| Crystal | System | Functional | Remark | Initial-state Ga 1s core-level binding energy shift relative to the Ga average in the defect-free film [eV] | Ga 1s binding energy shift in the initial-state approximation, relative to the same atom without the defect [eV] |
|---|---|---|---|---|---|
| amorphous-phase InGaZnO$_{4}$ | Ga atom (bonded to 5 O; 3.50 Å from the defect) at interstitial H (charge -1; as H on metal; nearest metals In at 1.8 Å, Zn at 2.0 Å, Ga at 2.9 Å, Ga at 3.0 Å and Ga at 3.2 Å) | DFT-r2SCAN | not checked against measurements; a learned potential made the glass; usually not the lowest form at this charge; includes a lasting rearrangement of the glass; without the cell's charged background, about 0.2 eV higher per unit of positive charge; with the core hole its sign may differ | 0.36 | 0.16 |